| Crystal | Case | Functional | Remark | Result |
|---|---|---|---|---|
| the reaction HCOOH* → HCO* + OH* on Mo(110) precovered with 10.7 O per nm² | 1.12 nm² cell | harmonic transition-state theory on rev-vdW-DF2 | this method missed its lab check on clean surfaces' barriers; the layer rearranges into a lower form than its reference; the layer has a lower arrangement that the search missed; the barrier may be far too high, as the path may not begin at the reactant's lowest pose; counts from the reactant's rearranged layer; the top may be too high, as its layer is in a higher form than the reactant's | log10 kf(200 °C) in s⁻¹ 4.1; log10 kf(300 °C) in s⁻¹ 5.5; log10 kf(400 °C) in s⁻¹ 6.6 |
| *RuO3(OH) → *RuO4 + *H over Ru(10-11) | - | harmonic transition-state theory on RPBE//rev-vdW-DF2 | a bond is so stretched that an adsorbate may be little more than its pieces; the barrier may be far too high, as the path may not begin at the reactant's lowest pose | log10 kf(200 °C) in s⁻¹ -1.0; log10 kf(300 °C) in s⁻¹ 1.5; log10 kf(400 °C) in s⁻¹ 3.3 |
| surface step SiHOC(CH3)(CHC(CH3)(O))* → SiOC(CH3)(CHC(CH3)(O))* + H* on the Rh(111) surface | - | harmonic transition-state theory on r2SCAN+rVV10//rev-vdW-DF2 | the same calculation in rev-vdW-DF2 missed its lab check on barriers; the slab's lower magnetic state isn't used | log10 kf(200 °C) in s⁻¹ 12.0; log10 kf(300 °C) in s⁻¹ 12.2; log10 kf(400 °C) in s⁻¹ 12.4; log10 of the reverse rate coefficient in s⁻¹ per surface site at 300 °C, for unit coverages of the reacting species 10.5 |
| Mo(C6H6)2* → Mo(C6H6)* + C6H6* on Si-terminated Mo3Si(110) | - | harmonic transition-state theory on optB88-vdW//rev-vdW-DF2 | the same calculation in rev-vdW-DF2 missed its lab check on barriers; the path may rise further; only an estimate, as no saddle converged | log10 kf(200 °C) in s⁻¹ -9.4; log10 kf(300 °C) in s⁻¹ -5.3; log10 kf(400 °C) in s⁻¹ -2.5; log10 of the reverse rate coefficient in s⁻¹ per surface site at 300 °C, for unit coverages of the reacting species -25.6; log10 of the reaction probability per incident gas molecule at 300 °C -12.6 |